First-principles data

Ti2N (space group P4_2/mnm), vacancy-mediated migration of Hf, occupying the Ti lattice site, associated with a missing Ti atom by r²SCAN → magnetic moment of Hf (in the lowest state) 0 μB, relaxation volume (in the lowest state) 2.0 Å³, shortest Hf-N distance (in the lowest state) 2.13 Å